Computed values

According to HSE06 (partly with r²SCAN force constants) + T-matrix and Boltzmann transport, B on In's site in bixbyite In2O3 (space group Ia-3) (C2-symmetric In site, neutral, B relaxed off the site, like an interstitial beside a vacancy, 1e20 defects/cm³) (remark: the same calculation in r2SCAN missed its lab check) has a relative decrease in lattice thermal conductivity κL at room temperature of 32 % and an excess thermal resistivity at room temperature of 36 m K/kW.